Calculated properties

Formula & System & Theory & Remark & Result \\
\hline
amorphous HfO2 with 6.7 OH/nm² & reaction O-H* + RuCpEt(CO)2 → O-Ru(C5H5)(CO)2* + C2H6 (RuCpEt(CO)2 = dicarbonyl(cyclopentadienyl)(ethyl)ruthenium), 1.19 nm² supercell, gas pressure 10 Pa & transition-state theory on rev-vdW-DF2//r2SCAN+rVV10 & this method missed its lab check on sticking probabilities; one patch of a glass that a learned potential made; with estimated vibrations & common logarithm of the forward reaction rate coefficient (per second, from the adsorbed state) at 250 °C -2.3 \\
bare W(110) & reaction HfCpCl3 → C5H4Cl3Hf* + H* (by C-H scission; HfCpCl3 = trichloro(cyclopentadienyl)hafnium) at a full inhibitor layer of acetic acid (bound by AcOH → C2H3O2* + ½ H2; 7.4 per nm²), 1.48 nm² cell, gas at 10 Pa & transition-state theory on optB88-vdW//r2SCAN+rVV10 & not checked against measurements; from a constrained structure, not a true saddle; the inhibitors move aside, over an unknown barrier; with estimated vibrations & common logarithm of the forward reaction rate coefficient (per second, from the adsorbed state) at 250 °C -41.2 \\
bare Mo(110) surface & reaction [C5H7O2]* + MoOF4 → F* + [C5H7O2]MoOF3* at a full inhibitor layer of acetylacetone (enol) (bound by Hacac → C5H7O2* + ½ H2; 3.3 per nm²), 1.54 nm² supercell, gas pressure 10 Pa & transition-state theory on optB88-vdW//r2SCAN+rVV10 & not checked against measurements; each molecule is taken to wait as the bound ion; from a constrained structure, not a true saddle; the adsorbed precursor is ionized, so this holds only at about one per cell; with estimated vibrations & common logarithm of the forward reaction rate coefficient (per second, from the adsorbed state) at 400 °C 2.8 \\
amorphous Al2O3 with 7.2 OH/nm² & reaction O-H* + Ru(EtCp)(dmpd) → O-Ru(dmpd)* + EtCpH (Ru(EtCp)(dmpd) = (2,4-dimethylpentadienyl)(ethylcyclopentadienyl)ruthenium), 1.11 nm² supercell, gas pressure 10 Pa & transition-state theory on rev-vdW-DF2//r2SCAN+rVV10 & this method missed its lab check on sticking probabilities; crowded by its periodic images; one patch of a glass that a learned potential made; the slab has a lower form; with estimated vibrations & common logarithm of the forward reaction rate coefficient (per second, from the adsorbed state) at 250 °C -4.1 \\
amorphous SiO2 with 4.1 OH/nm² & reaction O-[C6H15Si]* + MoCl5 → O-MoCl4* + [C6H15Si]Cl at a full inhibitor layer of butyl(dimethylamino)dimethylsilane (bound by SiMe2(nBu)(NMe2) + H* → SiC6H15* + C2H7N; 2.1 per nm²), 1.45 nm² supercell, gas pressure 10 Pa & transition-state theory on HSE06-D3(BJ)//r2SCAN+rVV10 & not checked against measurements; an unconfirmed saddle; one patch of a glass that a learned potential made; the slab has a lower form; with estimated vibrations & common logarithm of the forward reaction rate coefficient (per second, from the adsorbed state) at 400 °C -6.5 \\
hydroxylated monoclinic ZrO2(-111) with 4.5 bridging OH nm⁻² & reaction O-H* + MoCl5 → O-MoCl4* + HCl at a full inhibitor layer of butanethiol (bound by BuSH + OH* → C4H9S* + H2O; 3.0 per nm²), 1.33 nm² supercell, gas pressure 10 Pa & transition-state theory on optB88-vdW//r2SCAN+rVV10 & not checked against measurements; from a constrained structure, not a true saddle; with estimated vibrations & common logarithm of the forward reaction rate coefficient (per second, from the adsorbed state) at 400 °C -0.3 \\
β-Si3N4(0001) slab carrying 6.0 OH and 6.0 NH surface groups per nm² & reaction Ru(acac)2(CO)2 → Ru(acac)2(CO)* + CO (Ru(acac)2(CO)2 = bis(acetylacetonato)dicarbonylruthenium), 1.50 nm² supercell, gas pressure 10 Pa & transition-state theory on HSE06-D3(BJ)//r2SCAN+rVV10 & r2SCAN+rVV10 missed its lab check on sticking probabilities; a lower path may exist; the saddle may be that of another motion; the slab has a lower form; with estimated vibrations & common logarithm of the forward reaction rate coefficient (per second, from the adsorbed state) at 250 °C -4.8 \\
bare Ru(0001) surface & reaction [C4H9S]* + Hf(OtBu)4 → OtBu* + [C4H9S]Hf(OtBu)3 (Hf(OtBu)4 = tetrakis(tert-butoxo)hafnium) at a full inhibitor layer of butanethiol (bound by BuSH → C4H9S* + ½ H2; 5.7 per nm²), 1.57 nm² supercell, gas pressure 10 Pa & transition-state theory on optB88-vdW//r2SCAN+rVV10 & not checked against measurements; a surface atom is drawn up, over an unknown barrier; an inhibitor lifts off the surface, over an unknown barrier; from a constrained structure, not a true saddle; with estimated vibrations & common logarithm of the forward reaction rate coefficient (per second, from the adsorbed state) at 250 °C -62.9 \\
bare Pt(111) surface & reaction Hf(NMe2)4 → Hf(NMe2)3* + NMe2* (Hf(NMe2)4 = tetrakis(dimethylamido)hafnium) at a full inhibitor layer of trimethoxy(propyl)silane (bound by Si(nPr)(OMe)3 → SiC6H15O3* + ½ H2; 1.8 per nm²), 1.67 nm² supercell, gas pressure 10 Pa & transition-state theory on optB88-vdW//r2SCAN+rVV10 & not checked against measurements; an unconfirmed saddle; with estimated vibrations & common logarithm of the forward reaction rate coefficient (per second, from the adsorbed state) at 250 °C 1.1 \\
amorphous Si2N2O surface terminated with 1.7 NH2, 3.4 OH and 3.4 NH groups per nm² & reaction OH* + BuSH → SBu* + H2O (BuSH = butanethiol), 1.18 nm² supercell, gas pressure 10 Pa & transition-state theory on HSE06-D3(BJ)//r2SCAN+rVV10 & r2SCAN+rVV10 missed its lab check on sticking probabilities; its edge-sharing tetrahedra may be unusually reactive; one patch of a glass that a learned potential made; the slab has a lower form; with estimated vibrations & common logarithm of the forward reaction rate coefficient (per second, from the adsorbed state) at 250 °C -4.1 \\
H-terminated Si(100)-(2×1), one H per surface dimer atom & reaction Si-H* + SiH2I2 → Si-SiH2I* + HI, 1.18 nm² supercell, gas pressure 10 Pa & transition-state theory on optB88-vdW//r2SCAN+rVV10 & r2SCAN+rVV10 missed its lab check on sticking probabilities; an upper limit; other bonds change too; the saddle may be that of another motion; with estimated vibrations & common logarithm of the forward reaction rate coefficient (per second, from the adsorbed state) at 250 °C -1.6 \\
amorphous Ta2O5 with 4.7 OH/nm² & reaction O-H* + MoCl5 → O-MoCl4* + HCl at a full inhibitor layer of acetylacetone (enol) (bound by Hacac + OH* → C5H7O2* + H2O; 3.1 per nm²), 1.27 nm² supercell, gas pressure 10 Pa & transition-state theory on rev-vdW-DF2//r2SCAN+rVV10 & not checked against measurements; one patch of a glass that a learned potential made; the slab has a lower form; with estimated vibrations & common logarithm of the forward reaction rate coefficient (per second, from the adsorbed state) at 400 °C 3.9 \\
bare Cu(111) surface & reaction [C2H5O]* + Hf(NEtMe)4 → NEtMe* + [C2H5O]Hf(NEtMe)3 (Hf(NEtMe)4 = tetrakis(ethylmethylamido)hafnium) at a full inhibitor layer of ethanol (bound by EtOH → C2H5O* + ½ H2; 4.7 per nm²), less one molecule per cell,, 1.48 nm² supercell, gas pressure 10 Pa & transition-state theory on optB88-vdW//r2SCAN+rVV10 & not checked against measurements; with estimated vibrations & common logarithm of the forward reaction rate coefficient (per second, from the adsorbed state) at 250 °C 1.6 \\